Computed values

Cs5BiSnTe3 [#1] by HSE06 => formation energy -0.81 eV per atom
MnBeB [#189] by PBE => formation energy -0.44 eV per atom
FeTa4S8 [P63/mmc] by r2SCAN => formation energy -1.17 eV per atom
TiOF [#65] by r2SCAN+rVV10 => formation energy -3.35 eV per atom
Ti4Fe3Pd [#229] by r2SCAN => formation energy -0.26 eV per atom
CdV2O4 [#88] by r2SCAN+U => formation energy -2.20 eV per atom
BaMnCuSb2 [#119] by PBE => formation energy -0.40 eV per atom
KScS2 [#166] by r2SCAN => formation energy -2.03 eV per atom
Cs3Ho2F9 [#160] by r2SCAN => formation energy -3.79 eV per atom
Rb2Cu2ZrS4 [#132] by r2SCAN => formation energy -1.24 eV per atom
Co2P [#38] by r2SCAN => formation energy -0.39 eV per atom; vs experimental value: Co2P (Pnma): formation enthalpy -196 kJ/mol, or -0.677 eV/atom (298 K)
NaBC [P63/mmc] by r2SCAN => formation energy -0.12 eV per atom
CaRhTe [#194] by PBE => formation energy -0.82 eV per atom
CdCl2-type NiO2 by r2SCAN+U => formation energy -0.69 eV per atom
ScMoCl6 [P2/m] by r2SCAN+rVV10 => formation energy -1.89 eV per atom
MnCrO3(OH) [#9] by r2SCAN+U => formation energy -1.86 eV per atom
K3Cr4S8 [#160] by r2SCAN => formation energy -1.18 eV per atom
Fe3O(BO3)2 [P-1] by r2SCAN+U => formation energy -2.04 eV per atom
KC2N3 [#8] by r2SCAN => formation energy -0.24 eV per atom
Ba5Zn2Th2O11 [#139] by r2SCAN => formation energy -2.98 eV per atom
K6VBiTe3 [#186] by r2SCAN => formation energy -0.93 eV per atom
La2SiAs3 [#72] by r2SCAN => formation energy -0.81 eV per atom
Pb3W2Tc2O13 [#8] by r2SCAN+U => formation energy -1.83 eV per atom
post-perovskite NaIrO3 by r2SCAN+rVV10 => formation energy -1.22 eV per atom